First-principles data

Within DFT-r2SCAN, triclinic ZnBe2P6 (P-1) is found to have a formation energy of -0.4 eV per atom.